| compound | symmetry | system | theory | formation energy of the defect with the Fermi level at mid-gap, under growth conditions that favour it [eV] | formation energy of the interstitial with the Fermi level at midgap, referenced to the pure element [eV] |
|---|---|---|---|---|---|
| PtS | P42/m | interstitial Li | the study of a defect (r²SCAN, against HSE06's band edges) | 0.80 | -0.98 |